Computed values

rhombohedral Ti₆ZrN₇ (R-3m) was studied in MACE-MPA-0 (machine-learned potential), where its enthalpy of formation equals -1.75 eV atom⁻¹.
a tetragonal WNbO₄(110) slab (I4₁md) (4.9 Å thick film) was studied in DFT (PBEsol), where its work function φ equals 4.88 eV.
Within Stillinger-Weber (force field), an orthorhombic Hg₃STe₂(100) slab (Imm2) (11.2 Å thick film) is found to have a surface energy of 0.47 J m⁻².
Within DFT (PBEsol), tetragonal GaPdNb (I4mm) is found to have an enthalpy of formation of -0.49 eV atom⁻¹.
a rhombohedral NiPtF₂(11-20) slab (R-3m) (7.0 Å thick film) was studied in HSE12, where its calculated E_gap equals 0.00 eV.
Within DFT (PBEsol), a tetragonal ZnCu₂Sr₂O₂Se₂(100) slab (I4/mmm) (4.0 Å thick film) is found to have an EA of 2.95 eV.
monoclinic Mn₂SrF₆ (C2/m) was studied in HSE06 hybrid DFT (remark: not the ground state), where its maximum atom-resolved spin moment equals 4.414 Bohr magnetons.
Within optB86b-vdW, benitoite-type BaSi₄O₉ is found to have a calculated width of the largest electronic gap close to EF of 4.456 eV and a calculated HOMO-LUMO energy gap ΔEHL of 4.456 eV.